## rhombohedral SrPd2CuGa4 (space group R-3m)
r2SCAN meta-GGA results
DOS(EF): 0.34 per eV per atom

## monoclinic V3CS3 (space group P21/m)
r2SCAN meta-GGA results
DOS(EF): 0.24 per eV per atom

## MnSb3 (space group Pnma)
r2SCAN meta-GGA results
DOS(EF): 0.35 per eV per atom

## trigonal ScZr2N3 (space group P-3m1)
r2SCAN meta-GGA results
DOS(EF): 0.26 per eV per atom